Computed values

## a C vacancy with added 3 H near the interface of SiO2 on the polar faces of 4H-SiC, 3.8 Å into the 4H-SiC from interface 1, the Si face, (0001), of 4H-SiC against SiO2
r²SCAN results
remark: one site in one model; shallow levels aren't counted
trap charge state in equilibrium with E_F at E_v of 4H-SiC: 1 e
stable charge state at the CBM of 4H-SiC: -1 e